GGA-PBEsol run on Ba₂AuBi (Fm3̄m) (remark: without LO-TO splitting) finished: highest-frequency Γ mode without LO–TO splitting = 86 cm⁻¹
r²SCAN run on ordered ZnS₀.₂₅Se₀.₅Te₀.₂₅ (Pmm2) (remark: without LO-TO splitting) finished: highest-frequency Γ mode without LO–TO splitting = 288 cm⁻¹
GGA-PBEsol run on Sn₂CSi₅ (P4̄2m) (remark: without LO-TO splitting) finished: highest-frequency Γ mode without LO–TO splitting = 559 cm⁻¹
GGA-PBEsol run on ordered Cs₀.₅KRb₀.₅AuP (Pm), biaxially strained by +2% in the (001) plane, cell otherwise fixed (remark: without LO-TO splitting) finished: highest-frequency Γ mode without LO–TO splitting = 304 cm⁻¹
MACE-MPA-0 (machine-learned potential) run on MoMnIrNi (Pmmm) (remark: without LO-TO splitting) finished: highest-frequency Γ mode without LO–TO splitting = 224 cm⁻¹
r²SCAN run on ordered Ge₀.₁₂₅Si₀.₈₇₅C (F4̄3m) (remark: without LO-TO splitting) finished: highest-frequency Γ mode without LO–TO splitting = 839 cm⁻¹
HISS run on AgAuSn (I4mm) (remark: without LO-TO splitting) finished: highest-frequency Γ mode without LO–TO splitting = 154 cm⁻¹
GGA-PBEsol run on NaZr₂BiTe₂ (R3̄m), at a pressure of 4.5 GPa (remark: without LO-TO splitting) finished: highest-frequency Γ mode without LO–TO splitting = 216 cm⁻¹